formula & symmetry & case & method & energy relative to the unstrained cell [meV/atom] & mean in-plane stress, positive in tension [GPa] \\
\hline
Zn3S2Se & P3m1 & +1.2% biaxial strain in the (11-20) plane & PET-MAD-S 1.6 (machine-learned potential) & 2.586 & 1.621 \\